compound	symmetry	system	method	mean atomic volume [Å³/atom]
hexagonal Rb3Sb	-	+2.4% biaxial strain parallel to (0001)	DFT (PBEsol)	49.6
Ce4MnFe3Si4	P-4m2, #115	-	PET-OMat-S (machine-learned potential)	18.2